Q: What does GGA-PBEsol give for Sn at the In position (site 1 of 5) in In5BN4P2 (P3m1) (1 out of 15)?
A: The energy of substitution is 0.66 eV.

Q: What does GGA-PBE give for a (010)-oriented surface of Cs2ZrPAs (Immm) (thickness t = 10.7 Å)?
A: The mean nearest-neighbour distance is 2.944 Å, the z_max − z_min of the slab's atomic positions is 9.216 Å and the closest atom–atom distance is 2.507 Å.